First-principles data

Calculations on an ordered monolayer of the carboxylic acid C3H6O2 (R-COOH → RCOO* + H*, R = ethyl, H* on a surface anion) on bare GaN(10-10) with r²SCAN+rVV10 on rev-vdW-DF2 geometries (remark: this kind of calculation missed its lab check) yield a surface density that minimises the energy per adsorbed molecule (2.43, 3.04 and 4.06 compared) of 2.43 molecules/nm².

Calculations on aqueous-phase scission of the aluminum–arsenic bond in AlCl2(H2O)-AsH2 (a molecular model for AlAs) by HBr (microsolvated by 3 additional H2O, c(preassociated etchant) = 1 mol/L, direct path without an adduct) with ωB97M-V/C-PCM//B3LYP-D4 (remark: this method missed its lab check; another path, with a much lower barrier, may be taken instead; the metal has fewer neighbors than in many solids, so may react far more easily than its film; the metal may hold too few waters; ωB97M-V's barriers on metals are below measured ones) yield a Δ‡G at 25 °C (greatest increase from the reactants or any preceding local minimum) of 36.5 kJ/mol and a decadic logarithm of the Eyring–Polanyi rate per bond in s⁻¹ at 25 °C with the pre-formed etchant complex at 1 mol dm⁻³ of 6.4.

With r²SCAN ΔSCF on r²SCAN+rVV10 geometries, we obtain for a C atom (in a molecule with no bond to the surface; bonded to H, 2 C and Hf; one of 8 alike) of intact adsorbed Hf(MeCp)2Me(OMe) on hydroxylated α-Al2O3(0001), with 15.3 bridging OH per nm² (coverage 0.73 per nm²) (remark: not checked against measurements) a core-level C 1s binding-energy shift (relative to C bonded to H, 2 C and Hf in gaseous Hf(MeCp)2Me(OMe), a mean over 8 such atoms) of -0.78 eV, an initial-state part of the C 1s shift (relative to C bonded to H, 2 C and Hf in gaseous Hf(MeCp)2Me(OMe), a mean over 8 such atoms) of -0.12 eV and a final-state (screening) part of the C 1s shift (relative to C bonded to H, 2 C and Hf in gaseous Hf(MeCp)2Me(OMe), a mean over 8 such atoms) of -0.66 eV.

With PBEsol, we obtain for Si_1 on Al(111) (remark: the same calculation in r2SCAN+rVV10 missed its lab check on barriers) a lowest hopping diffusion barrier of 0.035 eV.

Calculations on an O atom (bonded to 1 H at 0.96 Å and 2 Hf at 2.11 to 2.19 Å; bonded to the added H; 2.3 Å into the amorphous HfO2 from the interface) at an O vacancy with added 2 H (charge +2; 1.4 Å into the amorphous HfO2 from the interface) in a stack of HfO2/Si(001) with HSE06 ΔSCF (remark: atoms' shifts narrowly missed their lab check; one small model of the interface; the passivant doesn't stay bonded at the defect) yield an O 1s core-level shift relative to the same atom in the defect-free structure of 2.67 eV.

Calculations on chlorine interstitial defect in a-Ga-Zn-O, Ga/Zn = 2/1 (at a site where it rests at charge -1 as a chloride ion, with Cl bonded to Ga at 2.21 Å, Fermi level at the conduction band minimum, against ½Cl2) with HSE06 (relaxed in HSE06) (remark: a learned potential made the glass; not checked against measurements; one site in one model) yield an E_f (q = -1) of -1.86 eV.

Calculations on Ca and Hf co-doped wurtzite GaN (8.33% and 8.33% of cation sites, respectively) ((0001) thin film, in-plane biaxial strain +2%, one Ga40Ca4Hf4N48 quasirandom supercell, homogeneous ferroelectric switching along the path through the planar h-BN-like configuration) with r2SCAN (remark: the same calculation in r2SCAN+rVV10 missed its lab check; real films switch at far lower fields) yield an E_c (intrinsic, max. path slope, forward) of 28.7 MV/cm and a backward intrinsic coercive field (maximum-slope estimate from the switching path) of 27.8 MV/cm.

With r2SCAN, we obtain for an In atom (bonded to 5 O; to 6 O without the defect; 3.24 Å from the defect) at interstitial H (charge -1; as a hydroxyl; nearest metals Zn at 2.6 Å, In at 2.7 Å, In at 3.0 Å, In at 3.1 Å and In at 3.1 Å) in amorphous 2:1:1 indium-gallium-zinc oxide (remark: not checked against measurements; a learned potential made the glass; metals trap two of the electrons, and in HSE06 such forms are almost never as stable as charge +1; includes a lasting rearrangement of the glass; without the cell's charged background, about 0.2 eV higher per unit of positive charge; with the core hole its sign may differ) an In 1s binding energy shift in the initial-state approximation, relative to the In mean in the pristine film of 0.56 eV and an initial-state In 1s core-level shift (CLS) from the same atom's binding energy in the pristine structure of 0.06 eV.

Calculations on an O atom (bonded to 4 In; 2.99 Å from the defect) (the higher in shift of 2 such) at an O vacancy with one H 2.8 Å away (charge -1; as H on metal; the missing O was bonded to 2 In and 1 Zn; the metals nearest to the vacant site are In at 1.8 Å, Zn at 1.9 Å, In at 2.5 Å, Zn at 2.7 Å and In at 3.6 Å) in a-In-Zn-O (cation ratio In:Zn = 5:1) with r2SCAN (remark: not checked against measurements; a learned potential made the glass; it may ionize in a larger cell; metals trap two of the electrons, and in HSE06 such forms are almost never as stable as charge +1; without the cell's charged background, about 0.2 eV higher per unit of positive charge; with the core hole its sign may differ) yield an O 1s binding energy shift in the initial-state approximation, relative to the O mean in the pristine film of -0.28 eV and an initial-state O 1s core-level shift (CLS) from the same atom's binding energy in the pristine structure of -0.11 eV.

Calculations on a shorted FeCAP made of (001)-oriented Pca21 HfO2 and W(110) electrodes (8 cation planes thick, bcc W strained to fit the film, abrupt single-domain model, polarization counted from cubic fluorite, with 1 O added for each outermost cation at its top interface, at the bottom electrode) with RPBE on r²SCAN+rVV10 geometries (remark: the same calculation in r2SCAN+rVV10 missed its lab check; includes any change in the interface's bonding) yield a change in electron Schottky barrier height on polarization reversal (P away from minus toward the electrode) of -0.52 eV.

With r²SCAN with a full core hole, we obtain for an O atom (of a hydroxyl; neighbours Ga at 1.87 Å (which has 5 O), Zn at 2.05 Å (4 O); H at 1.022 Å; 1.02 Å from the defect) at interstitial H (charge +1; as a hydroxyl; nearest metals Ga at 2.4 Å, Ga at 2.5 Å, Zn at 2.6 Å, Zn at 2.7 Å and Ga at 2.9 Å) in amorphous In-Ga-Zn oxide (In:Ga:Zn = 1:3:6) (remark: such values missed their lab check; a learned potential made the glass) an O K-edge absorption onset shift relative to the same atom without the defect of 1.26 eV and an O K-edge NEXAFS centroid shift referenced to the same atom without the defect of 0.83 eV.

With HSE06-D3(BJ)//r²SCAN+rVV10, we obtain for the etch step (*N)(*O)2Si(NH2) + HCl(g) → (*O)2SiCl(NH2) + *NH (HCl breaking the Si-N back bond) on amorphous Si2N2O surface bearing 1.7 NH2 groups, 3.4 OH groups and 3.4 NH groups per square nanometer (fourfold-coordinated Si, initially 1.63/1.64 Å from its O neighbors and 1.71/1.72 Å from its N neighbors, 1.72 Å bond dissociates, 1.18 nm² simulation cell) (remark: not checked against measurements; its edge-sharing tetrahedra may be unusually reactive; one patch of a glass that a learned potential made; one site of one small amorphous model; the surface is metastable, as it has a lower form) a reaction energy from separated reactants to product of 0.11 eV.

With r²SCAN with semicore states, we obtain for a Ga atom (bonded to 4 O at 1.83 to 1.88 Å) in a-Ga-Zn-O (cation ratio Ga:Zn = 1:5) (defect-free quenched configuration #5) (remark: such values missed their lab check; a learned potential made the glass; the sign means little, as η is near 1) a C_Q(⁷¹Ga) of -9.3 MHz.

Calculations on the reaction O-Zr(NEtMe)3* + H → O-Zr(NEtMe)2(NMeCHMe)* + H2 (hydrogen abstraction by a radical; following O-H* + Zr(NEtMe)4 → O-Zr(NEtMe)3* + HNEtMe; the grafted Zr is bonded to one O and one OH of the surface) on (101) surface of α-cristobalite SiO2 with 4.9 Q³ silanols per nm² (simulation box cross-sectional area: 1.63 nm2) with r²SCAN+rVV10 (remark: not checked against measurements; no other adsorption site was searched) yield an adsorption energy prior to reaction (negative values indicate binding) of -0.11 eV.

With HSE06, we obtain for a Si vacancy next to a substitutional B impurity at the Si site in 4H-SiC (P63mc) (minimum-energy configuration at every charge state) (remark: the spin is unsure; the pair may not be bound; not checked against measurements) a (−/2−) double acceptor level above the valence band of 1.77 eV, a shift per unit pressure of the (-1/-2) defect level measured from the valence band edge, E_T − E_V of -4 meV/GPa and a pressure coefficient of the (-1/-2) transition level relative to the conduction band, as depth below the CBM of 6 meV/GPa.

Calculations on the gas-phase reaction Hf(CH3O)3Cp + SiH(OSiH3)3 → HfH(CH3O)2Cp + Si(OCH3)(OSiH3)3 (second reactant: a molecular model of a hydride; surface modeled: silica) with PBE0-D3(BJ)//ωB97X-D3(BJ) (remark: not checked against measurements; DFT didn't confirm the whole path) yield a relative enthalpy ΔH of the singlet TS in step 1 of 2 at 298 K (separated reactants as zero) of -10.2 kJ/mol.

With RPBE//r²SCAN+rVV10, we obtain for the reaction OH* + aniline → NHPh* + H2O (surface group's replacement) on hydroxylated hexagonal-phase La2O3 (0001) (OH coverage = 10.0 nm⁻²) (slab model with a 1.20 nm² lateral cell) (remark: not checked against measurements; the product isn't quite the equation's) a ΔE_rxn from the separated reactants to the separated products of 0.88 eV, a reaction energy ΔE, separated reactants → adsorbed products (before desorption) of 0.95 eV and an energy needed to release the adsorbed product into the gas phase of -0.06 eV.

Calculations on a N vacancy next to a substitutional Si impurity at the B site in c-BN (minimum-energy configuration at every charge state) with r2SCAN (remark: not checked against measurements) yield a relaxation volume ΔV_rel of the 0 charge state of 3.2 Å³, a dE_f/dε for biaxial strain in the (001) plane, tension positive, q = 0 of -124 meV/%, a rate of change of the formation energy with uniaxial-stress tensile strain along [110], q = 0, lowest value over orientations of -167 meV/% and a highest slope of formation energy vs. tensile strain among defect orientations, uniaxial stress along [110], charge 0 of 42 meV/%.

Calculations on layered hexagonal GaN alloyed with Sr and Hf (8.33% and 8.33% of the cation sublattice, respectively), flat layers imposed (zero pressure, one Ga40Sr4Hf4N48 SQS) with r2SCAN (remark: not checked against measurements) yield a cell length a of 3.418 Å and a lattice constant c of 4.781 Å.

Calculations on RuH2(PF3)4 adsorbed on Ru(0001) with an H precoverage of 10.1 nm⁻² (slab area 1.59 × 10⁻¹⁴ cm² per cell) with optB88-vdW//rev-vdW-DF2 (remark: the same calculation in rev-vdW-DF2 missed its lab check on clean surfaces; an adsorbed state may be short-lived; it may split as it lands; the search may have missed a lower arrangement of the layer) yield an adsorption energy E_ads (negative = bound) of -0.79 eV.

Calculations on an unsupported 6-cation-layer (100) slab cleaved from ferroelectric o-ZrO2 (Pca21) (polar axis c, 1×2 cell, bare, 1 Ta for Zr and 1 N for O per 51 Å² cell, dopants in the outermost cation layer) with LDA on r²SCAN+rVV10 geometries (remark: the same calculation in r2SCAN+rVV10 missed its lab check; the doped film is only metastable with the dopants in the middle) yield an E_seg, energy with the dopant at the segregated site minus that with it at the film center of -0.641 eV per Ta.

Calculations on Be-doped layered hexagonal ZnO (25% of cation sites, layers held flat) (lattice-matched in plane to wurtzite (0001), biaxially strained by 0%, one SQS supercell (Zn36Be12O48)) with PBEsol (remark: the same calculation in HSE06 missed its lab check) yield a computed band gap (counting any defect levels) of 1.63 eV.

Calculations on a substitutional vanadium impurity at the Al site in AlN (charge +1, spin 1/2, about Cs symmetry, nucleus: N with 1 V at 1.87 Å and 3 Al at 1.92 to 1.96 Å, 1.87 Å from the atom with the most spin) with HSE06 (remark: sensitive to the k-mesh) yield a ¹⁴N Fermi contact hyperfine constant of -4.18 MHz, a nitrogen-14 anisotropic hyperfine parameter (A∥ − a)/2 of 1.13 MHz, a C_Q(¹⁴N) of 0.36 MHz, an electric field gradient asymmetry parameter of 0.43, a Voronoi atomic spin population ρ of -0.011 electrons and a s-orbital spin population in the atom's PAW sphere of -0.002 electrons.

Calculations on a substitutional vanadium impurity at the Hf site in monoclinic HfO2 (charge -2, spin 3/2, about C1 symmetry, nucleus: O with 2 Hf at 1.98 to 2.06 Å and 1 V at 2.15 Å, 2.15 Å from the atom with the most spin) with HSE06 yield a ¹⁷O principal hyperfine coupling constant (smallest in magnitude) of 2.46 MHz, a principal component of A(¹⁷O) with the second-largest magnitude of 3.02 MHz, a ¹⁷O principal hyperfine coupling constant (largest in magnitude) of 3.31 MHz and an A_iso^core(¹⁷O) of -0.03 MHz.